Computed values

CaPd4In6 (space group P-6m2, hexagonal) by DFT-r2SCAN => unscreened plasma energy of free electrons 5.32 eV, least unscreened plasma energy over polarisations 4.43 eV, lowest plasmon 10.94 eV, plasmonic quality −ε1/ε2 at 633 nm 1.0, sunlight absorbed by an opaque piece 27 %, daylight through a 10 nm film 31 %
Li3Sc2HfS6 (space group C2/m, monoclinic) by DFT-r2SCAN => unscreened plasma energy of free electrons 2.68 eV, least unscreened plasma energy over polarisations 1.77 eV, lowest plasmon 1.20 eV, width of clear window above plasmon 1.77 eV, sunlight absorbed by an opaque piece 74 %, daylight through a 10 nm film 90 %
Sc2Ru5InSi2 (space group P4/mbm, tetragonal) by DFT-r2SCAN => unscreened plasma energy of free electrons 3.30 eV, least unscreened plasma energy over polarisations 2.17 eV, lowest plasmon 7.99 eV, sunlight absorbed by an opaque piece 50 %, daylight through a 10 nm film 24 %, width of hyperbolic range 0.00 eV
TaMnFeAl (space group F-43m, cubic) by DFT-r2SCAN => unscreened plasma energy of free electrons 3.28 eV, lowest plasmon 18.97 eV, sunlight absorbed by an opaque piece 47 %, daylight through a 10 nm film 25 %, mean interband ε2 from 800 to 2500 nm 35